* Al₂Ca₂FeHO₁₃Si₃ (P2₁/m, monoclinic): r2SCAN+U second-order elastic constant C46 -11.4 GPa